When the (11-22) surface plane of ordered Sr0.5Ca0.5AuAs (space group P-6m2, #187) is calculated with r2SCAN+rVV10, the surface formation energy is 1.01 J/m^2.
When the (110) surface plane of VCr2MnTe6 (space group I41/amd, #141) is calculated with r2SCAN, the surface formation energy is 0.40 J/m^2.
We ran r2SCAN on the (10-11) surface plane of In2BaGe6As2 (space group P63/mmc, #194) and found that its surface formation energy is 0.80 J/m^2.
We ran r2SCAN on the (10-14) surface plane of Ir3NiFe6 (space group R3m, #160) and found that its surface formation energy is 2.40 J/m^2.
We ran r2SCAN+rVV10 on the (111) surface plane of CdNa4O3 (space group P21/c, #14) and found that its surface formation energy is 0.74 J/m^2.
When the (31-1) surface plane of V2AlLiS6 (space group C2, #5) is calculated with r2SCAN+rVV10 (remark: perhaps lowered by a distortion), the surface formation energy is 0.08 J/m^2.
When the (100) surface of IrAlSi (space group Pnma) is calculated with r2SCAN, the surface formation energy is 0.63 J/m^2.
We ran PBEsol on the (10-11) surface plane of Fe4Nb2ZrSi (space group R3m, #160) and found that its surface formation energy is 2.75 J/m^2.